Mg1 O5 Ti1 Zr1 in Cmc2_1, No. 36, Sb at the Ti position, 1 out of 6 by r²SCAN => net spin magnetisation per cell 1 Bohr magnetons, largest atomic spin magnetic moment 0.165 Bohr magnetons
Ga1 Mn3 Pt12 in P4/mmm, No. 123 by PBEsol (remark: doubtful) => net spin magnetisation per cell 12.33 Bohr magnetons
Al2 B4 N5 P1 in P1, No. 1, C at the N position (site 2 of 3), 1 out of 15 by r²SCAN => net spin magnetisation per cell 1 Bohr magnetons, largest atomic spin magnetic moment 0.134 Bohr magnetons
zincblende mercuric selenide in F-43m, No. 216, Sn at the Se position, doped with 12.5% tin by LC-ωPBE (remark: doubtful: the k-mesh, or the interpolation on it, may be too coarse) => net spin magnetisation per cell 0.500 Bohr magnetons, largest atomic spin magnetic moment 0.163 Bohr magnetons